DFT results

Compound; Symmetry; Case; Method; Remark; Result
C on Si's site near the interface of nitrided SiO2 on 4H-SiC(11-20); -; 3.7 Å into the 4H-SiC from interface 2, at a site bonded to 4 C; HSE06; "one site in one model; one charge is only metastable; this method missed its lab check"; "transition level above valence band of 4H-SiC (+1/0) -0.08 eV; transition level below conduction band of 4H-SiC (+1/0) 3.22 eV; transition level above valence band of amorphous SiO2 (+1/0) 2.51 eV; transition level below conduction band of amorphous SiO2 (+1/0) 4.96 eV; transition level above valence band of 4H-SiC (0/-1) 3.31 eV; transition level below conduction band of 4H-SiC (0/-1) -0.18 eV"
amorphous SiCN:H with a hydrogen content of 39 at.% (simulation cell Si₃₆N₂₂C₂₈H₅₄); -; one N2 molecule, at one cell's lowest site, centred 2.2 Å from the nearest atom of the undisturbed glass, closest contact N to H 2.47 Å; rev-vdW-DF2 on r2SCAN+rVV10 geometries; "not checked against measurements; the glass is a bond-switching model"; solution energy (from the free gas, negative if bound) -0.07 eV
hydrogen-terminated Si(001)-2×1 surface with an in-plane strain of −1.5%; -; neutral Sn atom on Si's site, 2.29 nm² cell; HSE06-D3(BJ)//r2SCAN+rVV10; its k-points omit Γ, so the gap may be too wide; "computed gap of the thin slab with its surface states (with Sn in the third atomic layer (between the dimer rows)) 1.70 eV; highest occupied level of the slab (with Sn in the third atomic layer (between the dimer rows), relative to vacuum) -5.21 eV; lowest unoccupied level of the slab (with Sn in the third atomic layer (between the dimer rows), relative to vacuum) -3.50 eV; computed gap of the thin slab with its surface states (with Sn in the third atomic layer (under a dimer row)) 1.71 eV; highest occupied level of the slab (with Sn in the third atomic layer (under a dimer row), relative to vacuum) -5.24 eV; lowest unoccupied level of the slab (with Sn in the third atomic layer (under a dimer row), relative to vacuum) -3.53 eV"
O₂ adsorbed on O-precovered Ru(0001) with 5.9 O atoms per nm²; -; 1.02 nm² cell; RPBE//rev-vdW-DF2; the same calculation in rev-vdW-DF2 missed its lab check on clean surfaces; adsorption energy (negative if bound) -1.07 eV
the aqueous cleavage of the Si-N bond of Si(NH2)2F-NHSiH3 (a cluster model of silicon nitride) by acid hydrolysis with H3O⁺; -; 1 further explicit water, etchant at 1 mol/L, an alternative to the lowest path found, associative path; DLPNO-CCSD(T)/CBS//B3LYP-D4 plus ωB97M-V/SMD solvation; "this method missed its lab check; with so few waters the separated reactants lie too high, so the etchant seems too reactive; ωB97M-V's Si-N barriers are far below those from measured etch rates"; Gibbs energy barrier at 25 °C (largest rise from the reactants or any minimum reached first) 89.9 kJ/mol
bare TiO₂ anatase (101) surface; -; "C atom (in C2H6N; bonded to 3 H and N; one of 2 alike) of the adsorbed product of the step Hf(NMe2)4 → Hf(NMe2)3* + NMe2*, coverage 0.86 per nm²"; PBEsol ΔSCF on r2SCAN+rVV10 geometries; "not checked against measurements; the product may have lower forms"; core-level C 1s binding-energy shift (relative to C bonded to 3 H and N in gaseous Hf(NMe2)4) -0.47 eV
the gas-phase dissociation CH2FCN → CHFCN + H; -; parent molecule: fluoroacetonitrile; PBE0-D3(BJ)//ωB97X-D3(BJ); not checked against measurements; bond dissociation energy at 0 K 3.69 eV
on Mo(111), the step Mo(CH₃C(O)CHC(CH₂)O)(a) → Mo(a) + CH₃C(O)CHC(CH₂)O(a); -; -; RPBE//rev-vdW-DF2; this method puts whole depositions too far uphill; reaction energy (each species adsorbed separately) 0.00 eV
interstitial H in the Si₄O₅N₂/Si(001) interface region; -; 5.5 Å into the Si from interface 1, bonded to 2 Si at charge +1, bonded to 1 Si at charge -1; r2SCAN; "one site in one model; a metastable level in HSE06; the same calculation in HSE06 missed its lab check"; transition level above valence band of Si (+1/0) 0.59 eV
OH adsorbed at the fluorinated (101̄0) face of wurtzite ZnO, 11.9 F per square nanometre; -; coverage 0.75 per nm², intact; RPBE-D3//r2SCAN+rVV10; "not checked against measurements; the gap nearly closes, so it's sensitive to the cell and method; the surface is metastable, as it has a lower form; a bond of the surface opens"; adsorption energy (negative if bound) -1.46 eV
a free-standing (100) film of 8 cation layers cut from tetragonal (P42/nmc) ZrO2; -; indexed on a 3.6 × 3.6 × 5.2 Å cell, with 3 HF taken up on each face per 37 Å² cell; one-shot HSE06 on r2SCAN+rVV10 orbitals and geometries; "this method missed its lab check; it may have no barrier to the lower form; sensitive to the arrangement of H; only metastable; the k-mesh can miss a band edge"; "ionisation energy (from the bulk band edge, face with the higher vacuum level) 8.57 eV; ionisation energy (from the bulk band edge, face with the lower vacuum level) 8.24 eV"
the second transition state in the aqueous cleavage of the Hf-O bond of Hf(OH)3-OAl(OH)2(H2O) (a cluster model of doped or mixed HfO2) by HF2⁻; -; "3 further explicit waters, etchant at 1 mol/L, a path on which the metal first binds the new group; at this point: Hf-F forms"; ωB97M-V/SMD//B3LYP-D4; -; "Hf-O Wiberg bond order (bond to the leaving group) 0.54; intrinsic atomic orbital charge on the central Hf 1.86 e; intrinsic atomic orbital charge on the leaving O -0.88 e; Hf-F Wiberg bond order (forming bond) 0.08"
chlorine substituting for oxygen in amorphous indium gallium oxide with In:Ga = 1:5; -; charge +1, as a chloride ion, with Cl bonded to Ga at 2.48 Å, In at 2.51 Å; r2SCAN; a learned potential made the glass; "highest harmonic wavenumber of the defect's atoms, with the host held 250 cm-1; Bader charge of that Cl -0.65 e"
gaseous CBr3; -; name: tribromomethyl radical; CCSD(T)//ωB97X-D3(BJ); -; adiabatic ionization energy 7.83 eV
gas-phase electron-impact dissociative ionization SiClBr + e⁻ → Cl⁺ + SiBr + 2e⁻; -; -; B2GP-PLYP-D3(BJ)//ωB97X-D3(BJ); not checked against measurements; thermochemical threshold energy at 0 K 17.21 eV
beta-silicon nitride; -; Si(N)–Vac(N) pair, on the N site with 3 Si neighbours at a mean 1.73 Å and the N site with 3 Si neighbours at a mean 1.74 Å, net spin 0 μB at charge 0 and 1 μB at charge -1, in a metastable form at charge -1; HISS; "one charge is never the lowest (negative U); this method missed its lab check"; "transition level above valence band (0/-1) 4.34 eV; transition level below conduction band (0/-1) 2.29 eV"
amorphous SiOCN with 11% H (modelled as Si40O40N18C10H14); -; reaction Si-O + H2O → Si-OH + H-O of one molecule with one Si-O bond, mean over 3 typical bonds; rev-vdW-DF2 on r2SCAN+rVV10 geometries; "the same calculation in r2SCAN+rVV10 missed its lab check on reaction energies; the glass is a bond-switching model; at some sites the attacked bond doesn't fully break"; reaction energy (from the free gas and the empty glass, negative if favourable) 0.98 eV
gas-phase reaction Ga(OtBu) → Ga + OtBu; -; -; a collision-limit estimate on ωB97M(2)//PBE0-D3(BJ); not checked against measurements; "log10 of an upper bound on the high-pressure rate constant in s⁻¹ (200 °C) -29.3; log10 of an upper bound on the high-pressure rate constant in s⁻¹ (300 °C) -21.3; log10 of an upper bound on the high-pressure rate constant in s⁻¹ (400 °C) -15.7"
gaseous ZnMe(NHtBu); -; name: (tert-butylamido)(methyl)zinc; ωB97X-D3(BJ); -; zero-point energy 4.725 eV
non-crystalline InGaZnO₄; -; "O atom (neighbours Ga at 1.85 Å (which has 4 O), Ga at 1.86 Å (4 O), Zn at 2.00 Å (4 O); 2.83 Å from the defect) at an O vacancy (charge +2; the missing O was bonded to 1 In and 2 Ga; nearest metals In at 2.1 Å, Ga at 2.6 Å, Ga at 2.7 Å, Ga at 2.8 Å and Zn at 3.0 Å)"; r2SCAN with half a core hole; "such values missed their lab check; a learned potential made the glass; includes a lasting rearrangement of the glass"; "shift of the onset of the O K-edge absorption (relative to the same atom without the defect) -0.22 eV; shift of the centroid of the O K-edge absorption (relative to the same atom without the defect) -0.09 eV"
aqueous-phase scission of the germanium–silicon bond in Ge(SiH₃)(OH)₂-SiH₃ (a molecular model for SiGe) by the F⁻ ion; -; 3 further explicit waters, etchant at 1 mol/L, associative path; DLPNO-CCSD(T)/CBS//B3LYP-D4 plus ωB97M-V/SMD solvation; this method missed its lab check; Gibbs energy of the product complex relative to the separated reactants (25 °C) 21.1 kJ/mol
wurtzite GaN with Ca on 16.7% of the cation sites and Ti on 16.7% of the cation sites; -; stress-free, one quasi-random Ga32Ca8Ti8N48 cell, lowest unconstrained path found for polarization reversal in 48 formula units; r2SCAN+rVV10; -; "volume per cation site (at the transition state) 25.00 Å³; c/a ratio (at the transition state) 1.582; computed band gap (at the transition state) 1.6 eV"
tetragonal (P42/nmc) Hf0.5Zr0.5O2 with Y on 3.12% of the cation sites, Ga on 3.12% of the cation sites and compensating vacancies on 1.56% of the O sites; -; stress-free, one quasi-random Hf15Zr15YGaO63 cell; HSE06; "the same calculation in r2SCAN+rVV10 missed its lab check; the tetragonal cell is distorted, and is tetragonal only on average; linear only in small fields"; "mean static permittivity (at fixed strain) 38.6; lowest principal static permittivity (at fixed strain) 19.3; middle principal static permittivity (at fixed strain) 43.9; highest principal static permittivity (at fixed strain) 52.5"
the aqueous cleavage of the Si-N bond of SiF3-N(SiH3)2 (a cluster model of silicon nitride) by H2F3⁻; -; 3 further explicit waters, etchant at 1 mol/L, associative path; r2SCAN-D4/SMD//B3LYP-D4; "this method missed its lab check; ωB97M-V's Si-N barriers are far below those from measured etch rates"; "Gibbs energy barrier at 25 °C (largest rise from the reactants or any minimum reached first) 27.8 kJ/mol; log10 of the Eyring rate per bond in s⁻¹ (25 °C, 1 mol/L of etchant) 7.9"
(0001)-oriented α-Al₂O₃ with a hydroxylated surface (15.3 bridging OH sites/nm²); -; "band of the bend of OH bonded to two Al (the lower in wavenumber of 2 such; 5 modes per cell), 1.4 nm² cell"; rev-vdW-DF2; not checked against measurements; infrared intensity (per cell, field normal to the surface) 4.9 km/mol
migration of CH₃CH(CH₂)CH₃ from adsorbed Al(CH₃CH(CH₂)CH₃)(acac) onto the Al/Sc-terminated Al₃Sc(111) surface to leave adsorbed Al(acac); -; acac: acetylacetonate; optB88-vdW//rev-vdW-DF2; the same calculation in rev-vdW-DF2 missed its lab check; activation barrier from the adsorbed reactant 1.19 eV
the gas-phase dissociative ionization e⁻ + SiCl(NHMe) → Si(NHMe)⁺ + Cl + 2 e⁻; -; -; B2GP-PLYP-D3(BJ)//ωB97X-D3(BJ); not checked against measurements; thermochemical threshold energy at 0 K 11.04 eV
charge-compensated La/Al co-doped polar orthorhombic Hf₀.₅Zr₀.₅O₂ (Pca2_1) with La on 6.25% and Al on 6.25% of cation sites and vacancies on 3.12% of O sites; -; stress-free, one quasi-random Hf14Zr14La2Al2O62 cell, uniform polarization reversal through the tetragonal structure; HSE06 on r2SCAN+rVV10 geometries; "not checked against measurements; the polar phase is strongly distorted; the tetragonal structure is distorted; the reversed state isn't stable"; barrier to reach the tetragonal phase 8.5 meV per formula unit
the gas-phase reaction RuCp(dmpd) + NH3 → RuCp(NH2) + Hdmpd; -; dmpd: 2,4-dimethylpentadienyl; ωB97M-V//PBE0-D3(BJ); "not checked against measurements; the saddle lies below the separated products; the barrier from the reactants' complex may be much higher"; "activation enthalpy at 298 K (one step, from separated reactants) 108.4 kJ/mol; Gibbs energy of activation at 298 K and 1 bar (one step, from separated reactants) 156 kJ/mol; Gibbs energy of activation at 500 K and 1 bar (one step, from separated reactants) 189 kJ/mol; Gibbs energy of activation at 700 K and 1 bar (one step, from separated reactants) 222 kJ/mol"
Al(C₂H₅)₂Cl adsorbed on the Al-terminated RuAl(100) surface; -; -; detailed balance with unit sticking on rev-vdW-DF2; this method missed its lab check on binding energies; "log10 of the desorption rate constant in s⁻¹ (200 °C) -1.3; log10 of the desorption rate constant in s⁻¹ (300 °C) 2.2; log10 of the desorption rate constant in s⁻¹ (400 °C) 4.6"
Ti (single atom) / free-standing pristine 1L 1H-TaS₂; -; -; rev-vdW-DF2; the same calculation in r2SCAN+rVV10 missed its lab check; "binding energy (at its deepest site, against the free atom, positive if bound) 6.58 eV; energy relative to the free atom (at the transition state for passing through) -3.00 eV; energy relative to bulk Ti (at its deepest site) -1.20 eV; energy relative to bulk Ti (at the transition state for passing through) 2.38 eV"
zinc-blende SiGe; F-43m; vacancy of Ge next to a vacancy of Si, an ordered alloy, charge -2, spin 1, about Cs symmetry, nucleus: Ge with 3 Si at 2.41 to 2.42 Å, with the most spin, mean of 2 alike; HSE06; the isotropic part lacks core polarization; "principal ⁷³Ge hyperfine value (smallest in size) -95.8 MHz; principal ⁷³Ge hyperfine value (middle in size) -96.1 MHz; principal ⁷³Ge hyperfine value (largest in size) -117 MHz"